Computed values

formula	symmetry	system	functional	remark	result
monoclinic K2ThSnSe3S	No. 6	-	HSE06	doubtful: it includes the strain energy of another functional's geometry	energy relative to the composition-weighted average of K2ThSnSe4 and K2ThSnS4 in their P2/m forms -3.610 meV per atom
monoclinic Pt3TeS2Se3	No. 8	-3% strain along the [010] axis, no transverse cell relaxation	HSE06+D3(BJ)	-	near-Fermi-level density of states (DOS, window half-width ≈ 0.2 eV) 0.109 states/eV per atom; E_strain 13.11 meV per atom; uniaxial stress (+ tensile, − compressive) -7.446 GPa
tetragonal LaNiGa3	No. 119	-	GGA-PBEsol	without LO-TO splitting	top zone-centre optical mode 236 1/cm
tetragonal CaIrRuGe2	No. 119	-	HISS	without LO-TO splitting	top zone-centre optical mode 287 1/cm
antiperovskite Sr3NSb	-	biaxially strained by -2% in the (001) plane	r²SCAN	-	E_strain 9.296 meV per atom; average in-plane stress (σ_xx + σ_yy)/2 (tensile > 0) -2.716 GPa
trigonal Ta5NbC3	No. 156	-	MACE-MPA-0 (machine-learned potential)	without LO-TO splitting	top zone-centre optical mode 574 1/cm
orthorhombic PtAg2Cu	No. 65	keeping the PtPd2Cu lattice	MS-PBEl	-	calculated energy band gap 0.00 eV
orthorhombic Cs2Rb2MgCd3P4	No. 42	-	GGA-PBEsol	-	polycrystalline longitudinal sound velocity 3.128 km/s; isotropic aggregate V_S 1.878 km/s; Debye temperature from elastic constants 204.5 K